Simulation summary

Task: estimate the HSE06 result for a Sn-for-Al substitution in w-AlN (charge 0, spin 1/2, about Cs symmetry, nucleus: N with 3 Al at 1.89 to 1.91 Å and 1 Sn at 2.10 Å, 2.1 Å from the atom with the most spin) (remark: this charge is never the stable one).
Answer: a_iso(¹⁴N) 11.5 MHz, axial part b of the ¹⁴N hyperfine interaction (A∥ = a_iso + 2b) 0.72 MHz, quadrupolar coupling constant CQ for nitrogen-14 1.48 MHz, asymmetry parameter η 0.01, atomic spin population (Voronoi partitioning) 0.013 electrons and site-projected net spin of s character (PAW sphere) 0.004 electrons

Task: estimate the DD-PBE0 on HSE06 geometries result for Al on B's site next to Be on B's site in h-BN (space group P63/mmc) (at the measured lattice, charge 0, spin 1/2, about C1 symmetry, nucleus: N with 3 B at 1.43 to 1.47 Å, 2.46 Å from the atom with the most spin).
Answer: a_iso(¹⁴N) 2.92 MHz, axial part b of the ¹⁴N hyperfine interaction (A∥ = a_iso + 2b) 1.53 MHz, quadrupolar coupling constant CQ for nitrogen-14 0.50 MHz and atomic spin population (Voronoi partitioning) 0.025 electrons